Computed values

PET-OMAD-S (machine-learned potential) run on Nb4RuAlC2 (space group P-3m1), +6.75% [0001]/[11-20] shear strain finished: strain energy = 13.67 meV/atom, shear component of the stress tensor = 4.476 GPa
PET-OMAD-S (machine-learned potential) run on KSrHfBiO6 (space group F-43m), +1.5% biaxial strain in the (001) plane finished: strain energy = 6.293 meV/atom, mean in-plane stress σ∥ (positive = tensile) = 4.664 GPa